formula, space group, case, functional, result
Ni7Ag2, No. 162, "neutral nickel on the silver site (Ni_Ag), 27 atoms/cell", rVV10, density of states within about 0.4 eV of the Fermi level 1.461 states/eV per atom; spin polarisation near the Fermi level -62.39 %; net spin moment of the cell 12.52 μB; largest spin moment on one atom 0.629 μB
HfNbTi3C5, No. 160, "neutral titanium on the niobium site (Ti_Nb), 40 atoms/cell", HSE12, density of states within about 0.4 eV of the Fermi level 0.128 states/eV per atom